At the PBEsol on HSE06 geometries level, C on N's site next to C on N's site in BN (F-43m) (charge +1, spin 1/2, about C2v symmetry, nucleus: B with 3 N at 1.56 to 1.57 Å and 1 C at 1.57 Å, 1.57 Å from the atom with the most spin, mean of 4 alike) shows an isotropic ¹¹B hyperfine coupling a of -4.21 MHz, an axial ¹¹B hyperfine coupling b (A∥ = a + 2b) of 0.79 MHz, a quadrupole coupling eQVzz/h of ¹¹B of -1.11 MHz and a net spin on the atom (in its Voronoi cell) of 0.005 electrons.